Computed values

crystal & system & theory & remark & result \\
\hline
rhenium at the Σ13 (510)[001] symmetric tilt boundary of body-centered cubic Mo & one solute per 0.76 nm² of boundary area & r2SCAN & only its sign was checked against measurements & Rice-Wang change in the work of separation per solute atom (negative if embrittling) (solute left where the cleavage finds it) 0.23 eV; change in the work of separation per area (solute left where the cleavage finds it) 0.05 J/m² \\
amorphous SiO2 with 4.1 OH per nm² & etch step (*O)2SiF2 + COF2(g) → (*O)SiF3 + *OCOF (COF2 breaking the Si-O back bond; once the site has reacted with 1 HF), at the Si that starts bonded to F at 1.57, F at 1.58, O at 1.59 and O at 1.61 Å, whose 1.61 Å bond breaks, 1.45 nm² cell & HSE06-D3(BJ)//r2SCAN+rVV10 with a CCSD(T) cluster correction & not checked against measurements; one patch of a glass that a learned potential made; one site of one small amorphous model; the surface is metastable, as it has a lower form & adsorption energy before reaction (negative if bound) -0.53 eV; reaction energy (from the separated reactants to the product) -0.55 eV \\
N$_{2}$O on Si$_{0.5}$Ge$_{0.5}$(100) whose Si–Ge dimers carry OH on Si and H on Ge, alternating sides along the row & coverage 0.82 per nm², reacted: split into N2 (unbound) and O (on Si), 1 N-O bond opened & rev-vdW-DF2//r2SCAN+rVV10 & not checked against measurements; one random arrangement of the alloy; other products may be lower & reactive adsorption energy from the gas (negative if exothermic) -4.18 eV \\
amorphous InGaZnO$_{4}$ generated with a cooling rate of 270 K/ps & O atom (of a hydroxyl; neighbours Ga at 1.97 Å (which has 5 O), In at 2.22 Å (6 O), In at 2.48 Å (6 O); H at 0.978 Å; 0.98 Å from the defect) at an O vacancy holding two H (charge +2; as one H on metal and a hydroxyl; the missing O was bonded to 2 In and 2 Zn; nearest metals Zn at 1.7 Å, Zn at 1.9 Å, In at 2.9 Å, In at 3.4 Å and Ga at 3.5 Å) & r2SCAN ΔSCF & a learned potential made the glass; includes a lasting rearrangement of the glass; without the cell's charged background, about 0.2 eV higher per unit of positive charge & core-level O 1s binding-energy shift (relative to its element's mean in the defect-free film) 1.52 eV \\
β-Si$_{3}$N$_{4}$(0001) with 6.0 OH/nm² and 6.0 NH/nm² & reaction O-H* + HfI4 → O-HfI3* + HI, lateral cell area 1.50 nm², under 10 Pa of gas & transition-state theory on HSE06-D3(BJ)//r2SCAN+rVV10 & not checked against measurements; the slab has a lower form & Arrhenius activation energy of desorption of the gaseous product (250 °C) 0.43 eV; log10 of the rate constant of desorption of the gaseous product in s⁻¹ (250 °C) 10.5 \\
aqueous [Bi(C6H5N3)(OH)(H2O)6]²⁺ & dodecahedral, singlet, ligand bound by 1 ring N, protonated at ring N; ligand, in any protonation state: benzotriazole & ωB97M-V/SMD//B3LYP-D4 with 12 explicit outer waters & - & total intrinsic atomic orbital charge on the outer waters 0.36 e \\
HF/hydroxylated m-ZrO$_{2}$(-111), θ(HF) = 3.0 nm⁻², bridging OH before adsorption 4.5 nm⁻² & removal of one surface atom as ZrF4(g), 1.33 nm² slab cell & r2SCAN+rVV10 & not checked against measurements; a rebuilt layer, which a real surface needn't reach; an upper bound & removal energy (at the easiest site found, with any ligands taken from the surface) 7.74 eV \\
Mo on Hf's site in a stack of monoclinic HfO2(010) between Mo(110) electrodes with 5.6 more O per nm² & 3.2 Å from the electrode's outer plane at interface 1, in the monoclinic HfO2, at a site bonded to 7 O, 9.4×10¹³ per cm² & PBEsol & one site in one model; not checked against measurements & formation energy at the electrode's Fermi level (against bcc Mo and hcp Hf) 5.54 eV \\